DFT results

Within MACE-MPA-0 (machine-learned potential), Cu$_2$BiMnSe$_4$ [I-42m] is found to have a Voigt–Reuss–Hill shear modulus of 7.02 GPa, a Young's modulus (Voigt–Reuss–Hill average) of 19.99 GPa, a second-order elastic constant C$_{11}$ of 52.29 GPa, a second-order elastic constant C$_{12}$ of 38.97 GPa, a second-order elastic constant C$_{13}$ of 38.73 GPa and a second-order elastic constant C$_{33}$ of 56.72 GPa.
Bi$_2$Sb$_2$Se$_3$Te$_3$ [R-3m] (ordered R-3m structure with 20% unlike-atom pairs) was studied in rev-vdW-DF2, where its relative energy taking the R-3m atomic ordering with 0% unlike-species pairs as zero equals 5.105 meV/atom.
Zr$_6$AlGa$_2$N$_3$ [C2/m] was studied in r2SCAN, where its a equals 5.634 Å, its lattice parameter b equals 9.760 Å, its lattice parameter c equals 7.307 Å, its theoretical density equals 6.464 g cm⁻³, its mean NN distance equals 2.435 Å and its β angle of the conventional unit cell equals 104.9 degrees.
Within LDA (VWN), Mg$_2$Au$_2$Ga [Immm] is found to have a N(E) within ~0.2 eV of E$_F$ of 0.286 states/eV per atom.
Within PBEsol+DMFT, Li$_3$CrO$_3$H$_3$ [R3] is found to have a maximum PM-phase persistent d-shell moment of 0.011 μ_B and a maximum instantaneous local moment of a d shell of 1.692 μ_B.
Within LDA, Sr$_5$CaO$_6$ [C2/m] is found to have a calculated band-gap energy of 3.16 eV.
Cd$_2$HgSeTe$_2$ [Imm2] was studied in r2SCAN+SOC, where its N(E) within ~0.2 eV of E$_F$ equals 0.405 states/eV per atom.
LaYAl$_2$O$_6$ [Imm2] (at a pressure of 6 GPa) was studied in rev-vdW-DF2 (remark: doubtful), where its hole effective mass m$_h$* harmonically averaged over directions equals 1.034 m_0.